Simulation summary

| Crystal | Symmetry | Functional | Result |
|---|---|---|---|
| triclinic C8H11ClN4S | P-1, triclinic | HSE06 | calculated minimum vertical gap between the valence and conduction bands 3.93 eV; calculated electronic band gap Eg with SOC included 3.84 eV |
| monoclinic Na2CuF4 | P2_1/c, monoclinic | r2SCAN | calculated minimum vertical gap between the valence and conduction bands 2.52 eV |